Simulation summary

compound & space group & case & method & remark & result \\
\hline
the transition state of the gas-phase ligand exchange Ru(acac)2(CO)2 + BH3 → RuH(acac)(CO)2 + BH2OC(CH3)(CHC(CH3)(O)) & - & singlet path, step 2 of 2; acac: acetylacetonate & ωB97X-D3(BJ) & - & B–O distance (bond formed in the reaction) 1.38 Å; Mayer bond order of the B–O bond formed in the reaction 1.20 \\
reaction Ni(CH2CHCH2)(Cp)* → Ni(CH2CCH2)(Cp)* + H* on Si-terminated NiSi2(111) precovered with 5.2 CH2CHCH2 per nm² & - & 1.15 nm² cell & harmonic transition-state theory on RPBE//rev-vdW-DF2 & the surface itself rearranges; the layer rearranges into a lower form than its reference; the layer has a lower arrangement that the search missed; counts from the reactant's rearranged layer; the top may be too high, as its layer is in a higher form than the reactant's; the search may have missed a lower arrangement of the layer; may be too fast, as any rise to the separated fragments isn't counted; the reactant is unbound in this method, so this means little & log10 k$_{f}$(200 °C) in s⁻¹ -24.2; log10 k$_{f}$(300 °C) in s⁻¹ -18.0; log10 k$_{f}$(400 °C) in s⁻¹ -13.7 \\
non-crystalline La$_{2}$O$_{3}$ & - & reaction La-O + NH3 → La-NH2 + H-O of one molecule with one La-O bond, at one 2.34 Å bond picked as typical, with the attacked La bonded to 7 O, and the leaving O to 4 La at angles of 96°, 102° and 102° to the bond & transition-state theory on r²SCAN+rVV10 & not checked against measurements; a learned potential made the glass; other bonds change too; the search is unsure in glasses with a metal; includes the molecule's move from another atom, where it may react more easily; the attacked bond doesn't fully break; a higher saddle may lie on the way; no tunnelling or back reaction & log₁₀ k (k in s⁻¹, from the reactant complex, 400 °C) 2.9; log₁₀ k (k in s⁻¹, from the reactant complex, 900 °C) 7.3 \\
Al(CH3CH(CH2)CH3)2Cl adsorbed on Al/Cu-terminated θ-CuAl2(101) & - & - & optB88-vdW//rev-vdW-DF2 & the same calculation in rev-vdW-DF2 missed its lab check & energy of adsorption (negative = exothermic) -1.66 eV; energy of formation from Al(s), CH$_{4}$(g), HCl(g) and H$_{2}$(g) 2.11 eV \\
Mo(110)-(2×1)-O, 0.5 ML O in threefold hollow sites & - & one impact of a neutral 50 eV Ar atom, incident along the normal, on a line that passes 0.72 Å from O 1.1 Å above the top and 0.97 Å from Mo 0.1 Å below the top, slab at 0 K, depths below the host's highest atom, negative above it & r²SCAN molecular dynamics & one trajectory, not a mean & change in potential energy ΔU at t = 0.8 fs -0.02 eV; change in potential energy ΔU at t = 5 fs 0.13 eV; change in potential energy ΔU at t = 9.2 fs 1.65 eV; change in potential energy ΔU at t = 13.6 fs 8.17 eV; change in potential energy ΔU at t = 18.5 fs 15.70 eV; change in potential energy ΔU at t = 26 fs 32.42 eV \\
gaseous MnCp(C2H4)(CO)2 & - & name: dicarbonyl(cyclopentadienyl)(ethylene)manganese & B2GP-PLYP-D3(BJ)//ωB97X-D3(BJ) & not checked against measurements; the double hybrid and the other functionals disagree & first adiabatic ionization energy 7.85 eV \\
substrate-free Hf$_{0.5}$Zr$_{0.5}$O$_{2}$ film 6 cation layers thick, cut parallel to the ($\bar{1}$11) plane of the monoclinic P21/c crystal & - & Hf and Zr in alternate planes, bare, doped with 1 Ce for Hf per 44 Å² cell, dopants in the outermost cation layer & one-shot HSE06 on r²SCAN+rVV10 orbitals and geometries & not checked against measurements; the k-mesh can miss a band edge & ionisation potential of the dopant-side surface 7.15 eV; ionization energy I of the face farther from the dopants 7.59 eV; χ (dopant-side surface) 2.30 eV; E$_{EA}$ at the face opposite the dopant side 2.74 eV; calculated energy gap (counting any surface states) 4.85 eV \\
beta-Ga$_{2}$O$_{3}$ & - & N–Mg defect pair ($\mathrm{N_{O}}$–$\mathrm{Mg_{Ga}}$), charge 0, on the O site with 3 Ga at 1.84 to 1.94 Å and the Ga site with 6 O at 1.94 to 2.07 Å, atom: Ga with 3 O at 1.84 to 1.88 Å and 1 N at 1.93 Å, 1.9 Å from the defect & r²SCAN ΔSCF & such values missed their lab check, which had only other elements & Ga 2p XPS chemical shift vs. the equivalent site in the defect-free crystal -0.01 eV; Ga 2p BE shift referenced to the mean over Ga sites in the pristine host 0.03 eV; Ga 2p BE shift due to initial-state effects, relative to the same lattice site in the pristine bulk 0.13 eV; screening contribution to the Ga 2p binding-energy shift with respect to the corresponding site in the pristine crystal -0.14 eV \\
a-HfO$_{2}$/a-InGa$_{3}$Zn$_{2}$O$_{8}$ stack & - & O atom (bonded to 2 Ga at 1.96 to 1.99 Å, 1 In at 2.07 Å and 1 Zn at 2.15 Å; 4.0 Å from the defect's centre; 2.6 Å into the amorphous InGa3Zn2O8 from the interface) at an O vacancy with 2 N in place of 2 O beside it (charge 0; 0.2 Å into the amorphous InGa3Zn2O8 from the interface) in a stack & PBEsol ΔSCF on HSE06 geometries & atoms' shifts narrowly missed their lab check; one small model of the interface; includes a wider rearrangement of the stack; atoms move off their sites & O 1s binding energy shift relative to the average inside the defect-free amorphous InGa$_{3}$Zn$_{2}$O$_{8}$ 0.07 eV; oxygen 1s chemical shift excluding final-state screening, referred to the average photoemission line inside the amorphous InGa$_{3}$Zn$_{2}$O$_{8}$ film without the defect 0.17 eV; O 1s final-state shift, referenced to the mean peak position in the interior of the pristine amorphous InGa$_{3}$Zn$_{2}$O$_{8}$ -0.10 eV \\
CuCl(110) & - & reaction Cu(C2H5)* → Cu vacancy + Cu(C2H5)(g) at a top Cu atom (originally bonded to 3 Cl), 1.60 nm² cell & HSE06-D3(BJ)//r²SCAN+rVV10 & not checked against measurements; the whole slab distorted, so it may not be the real surface & energy change on desorption of the etch product 2.46 eV \\
amorphous In-Ga oxide (In:Ga = 1:2) & - & H atom (of a hydroxyl; nearest O at 0.973 and 1.96 Å; its O has Ga at 1.90 Å (which has 3 O), Ga at 1.94 Å (5 O)) at interstitial H (charge -1; as a hydroxyl; nearest metals Ga at 2.5 Å, Ga at 2.6 Å, In at 2.8 Å, In at 3.0 Å and In at 3.1 Å) & r²SCAN & such values missed their lab check, which had only other elements; a learned potential made the glass; metals trap two of the electrons, and in HSE06 such forms are almost never as stable as charge +1; includes a lasting rearrangement of the glass & NQCC C_Q for ²H 0.263 MHz; η (EFG) 0.10 \\
InAl$_{3}$As$_{4}$ & #215 & Re substituting for In ($\mathrm{Re_{In}}$), an ordered alloy & r²SCAN with HSE06 band edges & such peaks were too low in GaN & luminescence peak if a centre of charge +1 captures an electron radiatively 1.27 eV \\
gas-phase oxidative addition Ir(hfac)(CO)$_{2}$ + NH$_{3}$ → IrH(hfac)(NH$_{2}$)(CO)$_{2}$ & - & hfac: hexafluoroacetylacetonate & ωB97M-V//ωB97X-D3(BJ) & this method missed its lab check on activation energies & enthalpy of the singlet transition state relative to the separated reactants at 298 K 137.1 kJ/mol \\
amorphous In-Ga oxide (In:Ga = 2:1) & - & In atom (bonded to 5 O; to 6 O without the defect; 2.40 Å from the defect) at an O vacancy holding one H (charge +1; as H on metal; the missing O was bonded to 2 In and 1 Ga; nearest metals Ga at 1.9 Å, In at 2.1 Å, In at 2.4 Å, Ga at 3.0 Å and In at 3.1 Å) & HSE06 on r²SCAN geometries & such values missed their lab check, which had only other elements; a learned potential made the glass & C_Q (e²qQ/h) of ¹¹⁵In -224 MHz \\
Cu & Fm-3m & cleavage through a sheet of Ag on Cu sites in the (100) plane, 3.92 Ag per nm² or 1 per 4 primitive cells of the plane, neutral cell, cut between atomic planes 1.79 Å apart, with Ag on the relaxed surface after cleaving & r²SCAN & - & work function φ (of the face with Ag) 4.50 eV \\
amorphous InZnO_x (In/Zn = 1/3) & - & Zn atom (bonded to 4 O; 3.92 Å from the defect) at an O vacancy (charge 0; the missing O was bonded to 4 Zn; nearest metals Zn at 1.6 Å, Zn at 1.8 Å, Zn at 1.9 Å, Zn at 2.1 Å and Zn at 3.5 Å) & HSE06 on r²SCAN geometries & such values missed their lab check; a learned potential made the glass & ⁶⁷Zn NMR quadrupolar coupling parameter C_Q 26.3 MHz \\